Computed values

- rutile GeO2 (110) surface, 9.4 Å film: MACE-MPA-0 (machine-learned potential) surface energy γ 1.01 J m-2
- LuCuNI (11-20) surface in #156, 7.4 Å film: GGA-PBEsol surface energy γ 0.70 J m-2
- Mn2BiAs in P-6m2, (11-20) surface, 7.6 Å film: GGA-PBEsol surface energy γ 0.98 J m-2
- rutile TiO2 in P42/mnm, (001) surface, 4.4 Å film: MACE-MPA-0 (machine-learned potential) surface energy γ 1.74 J m-2; vs experimental value: TiO2 (rutile, P42/mnm): mean surface energy = 2.2 J/m² (anhydrous surface)
- CuGaSeTe (010) surface in #9, 12.3 Å film: GGA-PBEsol surface energy γ 0.40 J m-2
- Pb3Sn2SSe4 (11-20) surface in #160, 4.2 Å film: r²SCAN surface energy γ 0.17 J m-2
- AuCdSb (110) surface in #216, 7.1 Å film: PET-OMat-S (machine-learned potential) surface energy γ 0.30 J m-2
- Mg3Zn3SSe5 (010) surface in #8, 18.5 Å film: PET-MAD-S 1.6 (machine-learned potential) surface energy γ 0.47 J m-2
- NiPt (10-10) surface in #166, 3.8 Å film: PET-OMat-S (machine-learned potential) surface energy γ 1.94 J m-2
- Zr3Al in Pm-3m, (111) surface, 7.6 Å film: GGA-PBE surface energy γ 1.73 J m-2
- ordered Mg0.5Zn0.5Se (110) surface in #123, 13.6 Å film: GGA-PBEsol (remark: doubtful: it includes the strain energy of another functional's geometry) surface energy γ 0.38 J m-2
- moganite (SiO2), (001) face, 3.4 Å film: BKS (force field) (remark: doubtful) surface energy γ 1.89 J m-2; vs experimental value: SiO2 (phase not stated): mean surface energy = 0.287 J/m²